Computed values

| compound | space group | method | result |
|---|---|---|---|
| Fe6GeSn | P-6m2 | r²SCAN | volumetric mass density 8.24 g/cm3; ΔE vs. competing phases 93 meV per atom; atomization energy per atom 4.35 eV/atom; DOS at EF 0.55 per eV per atom |
| Cr2KTe4 | R-3m | r2SCAN+rVV10 | volumetric mass density 5.61 g/cm3; ΔE vs. competing phases 35 meV per atom; atomization energy per atom 3.23 eV/atom; DOS at EF 0.30 per eV per atom |
| CrO8RuSr2 | I-4m2 | r²SCAN | volumetric mass density 3.94 g/cm3; ΔE vs. competing phases 20 meV per atom; atomization energy per atom 5.17 eV/atom |
| Zr5Sb3N | P63/mcm | r²SCAN | volumetric mass density 7.82 g/cm3; ΔE vs. competing phases 30 meV per atom; atomization energy per atom 5.59 eV/atom; DOS at EF 0.63 per eV per atom |
| Nb4S8Tb | P6_3/mmc | r²SCAN | volumetric mass density 4.84 g/cm3; ΔE vs. competing phases -27 meV per atom; DOS at EF 0.30 per eV per atom |
| NbSiP | P4/nmm | r²SCAN | volumetric mass density 5.54 g/cm3; ΔE vs. competing phases 18 meV per atom; atomization energy per atom 5.54 eV/atom; DOS at EF 0.23 per eV per atom |
| PbSb2O6-type strontium metaantimonate | - | r²SCAN | volumetric mass density 5.42 g/cm3; ΔE vs. competing phases -104 meV per atom; atomization energy per atom 4.74 eV/atom |
| CuMo7O48Ta16 | P1 | r2SCAN+U | volumetric mass density 8.52 g/cm3; ΔE vs. competing phases 141 meV per atom |
| Ag7Al7F32HTc | P1 | r²SCAN | volumetric mass density 4.54 g/cm3; ΔE vs. competing phases 61 meV per atom; atomization energy per atom 4.54 eV/atom |
| BaIr2In9 | P6/mmm | r²SCAN | volumetric mass density 8.65 g/cm3; ΔE vs. competing phases -14 meV per atom; atomization energy per atom 3.55 eV/atom; DOS at EF 0.16 per eV per atom |
| AgGaTe4Zn2 | I-42m | r2SCAN+rVV10 | volumetric mass density 5.83 g/cm3; ΔE vs. competing phases 4 meV per atom; atomization energy per atom 2.84 eV/atom |
| LuNb3O6 | P6_322 | r²SCAN | volumetric mass density 7.29 g/cm3; ΔE vs. competing phases -24 meV per atom; atomization energy per atom 7.01 eV/atom |
| CdMgP2Sr | P2_1/m | GGA-PBEsol | volumetric mass density 4.16 g/cm3; ΔE vs. competing phases 8 meV per atom |
| K4In4Ta5W3O24 | R3m | r²SCAN | volumetric mass density 6.94 g/cm3; atomization energy per atom 6.04 eV/atom; DOS at EF 0.148 per eV per atom |
| GeS4SnSr2 | Cm | r²SCAN | volumetric mass density 3.82 g/cm3; ΔE vs. competing phases 47 meV per atom; atomization energy per atom 4.23 eV/atom |
| F12P4Pt | I-43m | r2SCAN+rVV10 | volumetric mass density 3.52 g/cm3; ΔE vs. competing phases 16 meV per atom; atomization energy per atom 4.29 eV/atom |